crystal; symmetry; system; functional; remark; result
beta-HfMo₂O₈; C2/c; uniaxial strain ε = +3% along [100]; PET-OMat-S (machine-learned potential); -; "energy relative to the unstrained structure 2.758 meV atom⁻¹; σ_uniaxial (tensile > 0) 2.344 GPa"
Cs₂PoBrCl₅; I4mm; (100) plane strained biaxially by +2%; DFT (LDA); -; "energy relative to the unstrained structure 2.510 meV atom⁻¹; mean in-plane normal stress in the tension-positive convention 0.648 GPa"
LaInO₃; P6₃/mmc; uniaxial strain ε = -3% along [11-20]; r2SCAN+SOC; -; "energy relative to the unstrained structure 6.175 meV atom⁻¹; σ_uniaxial (tensile > 0) -4.190 GPa"
CsAuCdSe₂; Cmme; (001)-plane biaxial strain: +1.5%, cell clamped out of plane; DFT (PBEsol); -; "energy relative to the unstrained structure 1.654 meV atom⁻¹; mean in-plane normal stress in the tension-positive convention 0.563 GPa"
ordered Hg₀.₂Zn₀.₈Se₀.₂Te₀.₈; Cm; (001) plane strained biaxially by +0.75%; PET-OMAD-S (machine-learned potential); -; "energy relative to the unstrained structure 0.621 meV atom⁻¹; mean in-plane normal stress in the tension-positive convention 0.454 GPa"
CaVZnF₆; P312; (0001) plane strained biaxially by +2.4%; MACE-MPA-0 (machine-learned potential); -; "energy relative to the unstrained structure 4.605 meV atom⁻¹; mean in-plane normal stress in the tension-positive convention 2.317 GPa"
ordered In₀.₈Al₀.₂Sb₀.₆P₀.₄; Cm; (001)-plane biaxial strain: +1%, cell clamped out of plane; PET-OMAD-S (machine-learned potential); -; "energy relative to the unstrained structure 2.002 meV atom⁻¹; mean in-plane normal stress in the tension-positive convention 1.077 GPa"
ordered Sn₀.₅Ge₂.₅N₄; F-43m; (001) plane strained biaxially by +1.6%; r2SCAN+SOC; -; "energy relative to the unstrained structure 5.611 meV atom⁻¹; mean in-plane normal stress in the tension-positive convention 5.243 GPa"
rock-salt PbSe; -; uniaxial strain ε = -2.4% along [111]; rSCAN; -; "energy relative to the unstrained structure 2.594 meV atom⁻¹; σ_uniaxial (tensile > 0) -1.142 GPa"
CoNi2Ga; P4/mmm; -3% uniaxial strain along [001], other dimensions held; hybrid DFT (HSE06); doubtful; "energy relative to the unstrained structure -5.256 meV atom⁻¹; σ_uniaxial (tensile > 0) -7.093 GPa"
SnBi2Se2Te2; R3m; +1.6% biaxial strain in the (0001) plane, other dimensions held; vdW-DF-cx; -; "energy relative to the unstrained structure 5.045 meV atom⁻¹; mean in-plane normal stress in the tension-positive convention 1.477 GPa"
ordered Mg₀.₂Cd₀.₄Zn₀.₄O; R3m; (10-10) plane strained biaxially by -1%; DFT (r2SCAN); -; "energy relative to the unstrained structure 1.420 meV atom⁻¹; mean in-plane normal stress in the tension-positive convention -1.673 GPa"
NbAs; I4₁md; (110) plane strained biaxially by +1%; r2SCAN+rVV10; -; "energy relative to the unstrained structure 4.202 meV atom⁻¹; mean in-plane normal stress in the tension-positive convention 3.805 GPa"
Co₂NiAl; P4/mmm; uniaxial strain ε = -3% along [110]; PET-OMat-S (machine-learned potential); -; "energy relative to the unstrained structure 7.579 meV atom⁻¹; σ_uniaxial (tensile > 0) -7.791 GPa"
BeCd₃S₂Se₂; R3m; (10-10) plane strained biaxially by +0.5%; DFT (PBEsol); -; "energy relative to the unstrained structure 0.339 meV atom⁻¹; mean in-plane normal stress in the tension-positive convention 0.463 GPa"
Ba₂Cu₃AgO₄; C2/m; uniaxial strain ε = -1% along [010]; DFT (r2SCAN); -; "energy relative to the unstrained structure 0.439 meV atom⁻¹; σ_uniaxial (tensile > 0) -0.833 GPa"
Fr2CuAgTiS4; C222; +1% uniaxial strain along [010]; SCAN+rVV10; -; "energy relative to the unstrained structure 0.337 meV atom⁻¹; σ_uniaxial (tensile > 0) 0.443 GPa"
2H-SiC; P6₃mc; (11-20)-plane biaxial strain: +1.5%, cell clamped out of plane; Tersoff (force field); -; "energy relative to the unstrained structure 8.176 meV atom⁻¹; mean in-plane normal stress in the tension-positive convention 8.386 GPa"
ordered CuScS₀.₅Te₁.₅; C2; (100)-plane biaxial strain: +1.5%, cell clamped out of plane; optPBE-vdW; -; "energy relative to the unstrained structure 3.374 meV atom⁻¹; mean in-plane normal stress in the tension-positive convention 1.550 GPa"
SrMgAl₄; P6/mmm; uniaxial strain ε = +1% along [11-20]; mBEEF; doubtful: the k-mesh, or the interpolation on it, may be too coarse; "energy relative to the unstrained structure -0.189 meV atom⁻¹; σ_uniaxial (tensile > 0) 0.251 GPa"
Sc₂Se₃; Pnma; (001) plane strained biaxially by +1.5%; DFT (r2SCAN); -; "energy relative to the unstrained structure 4.047 meV atom⁻¹; mean in-plane normal stress in the tension-positive convention 1.992 GPa"
Rh₂ZnIn; P4/mmm; (110) plane strained biaxially by +1%; PET-OMat-S (machine-learned potential); -; "energy relative to the unstrained structure 2.558 meV atom⁻¹; mean in-plane normal stress in the tension-positive convention 2.615 GPa"
Ta₆NiPt₃; Amm2; (100) plane strained biaxially by +0.75%; EAM (force field); -; "energy relative to the unstrained structure 1.496 meV atom⁻¹; mean in-plane normal stress in the tension-positive convention 1.898 GPa"
BN; F-43m; uniaxial strain ε = +1.2% along [111]; SCAN; -; "energy relative to the unstrained structure 2.519 meV atom⁻¹; σ_uniaxial (tensile > 0) 11.65 GPa"